DFT results

At the MACE-MPA-0 (machine-learned potential) level, tetragonal GaB2N2P (I-4m2) shows a volume of 9.6 A^3/atom.

According to HSE06@PBE, trigonal zinc silicon nitride (ZnSiN2) (P3m1) has a calculated bandgap energy of 2.25 eV.

According to GGA-PBE, rhombohedral VMo2B6 (R-3m) has a formation energy of -0.44 eV/atom.

According to GGA-PBEsol, tetragonal ZrWTi2Ge4 (I-4m2) has a formation energy of -0.27 eV/atom.

According to r2SCAN meta-GGA, rhombohedral NaNGeO (R3m) has a volume of 17.4 A^3/atom.

At the PET-OMAD-S (machine-learned potential) level, cubic Pd3Pb (Pm-3m) (remark: without LO-TO splitting) shows a highest Γ-point phonon frequency of 179 cm⁻¹.

According to GFN1-xTB (tight binding), trigonal InAlPAs (P3m1) (under biaxial strain of +1.2% in the (0001) plane) has a volume of 24.1 A^3/atom.

According to GGA-PBEsol, B2 IrAl (pressurized to 5 GPa) has a Poisson's ratio (Hill) of 0.323, a longitudinal sound velocity v_l (polycrystalline) of 5.492 km/s, a speed of sound (shear waves, polycrystal) of 2.811 km/s and a Θ_D (elastic) of 397.5 K.

According to DFT-LDA, gallium arsenide (GaAs) (uniaxially strained by +2.4% along [110], zero transverse strain) has an elastic strain energy of 5.278 meV per atom and a uniaxial normal stress (compression negative) of 3.237 GPa.

At the PET-OMAD-S (machine-learned potential) level, titanium nitride (TiN) shows a Poisson's ratio (Hill) of 0.254, a longitudinal sound velocity v_l (polycrystalline) of 9.546 km/s, a speed of sound (shear waves, polycrystal) of 5.481 km/s and a Θ_D (elastic) of 862.5 K. Experimentally, TiN (Fm-3m) has a Poisson's ratio of 0.19 (polycrystal, 298 K), a longitudinal speed of sound of 9.4 km/s (Brillouin scattering), a transverse speed of sound of 5.72 km/s (Brillouin scattering) and a Debye temperature of 636 K (rock-salt (B1)).

According to GGA-PBE, zinc telluride (ZnTe) (ε_[111] = +2%, uniaxial) has a calculated min. direct gap of 1.218 eV. When unstrained ZnTe (zincblende, F-43m) is measured, the band gap is 2.3 eV.

At the r2SCAN meta-GGA level, tetragonal TiAgIr2 (P4/mmm) shows a volume of 14.9 A^3/atom.